{"formula": "C vacancy near the interface of SiO2 on 4H-SiC(1-100)", "case": "5.6 Å into the 4H-SiC from interface 1, at a site bonded to 4 Si", "xc": "HSE06", "remark": "one site in one model; a metastable level; not converged with the cell's size; an unsure charge correction; this method missed its lab check; includes rebonding", "vertical (-2 → -3) level relative to the valence band maximum of 4H-SiC [eV]": 2.81, "reorganization energy in the final charge state, q = -2 → -3 [eV]": 0.44, "vertical (-3 → -2) level relative to the valence band maximum of 4H-SiC [eV]": 1.81, "reorganization energy in the final charge state, q = -3 → -2 [eV]": 0.57, "ΔQ between the relaxed geometries of charge states -2 and -3 [amu^½ Å]": 2.1}